Computed values

| Formula | Symmetry | observed | Theory | Result |
|---|---|---|---|---|
| vanadium tetrafluoride (VF4) | I41md, #109 | VF4 (P21/m): density = 3.15 g/cm³ | r2SCAN+U | crystallographic density D_x 3.40 g/cc; ΔE vs. competing phases 17 meV atom⁻¹ |
| AgCuF4 | P21/c | - | r2SCAN | formation energy -1.6 eV per atom |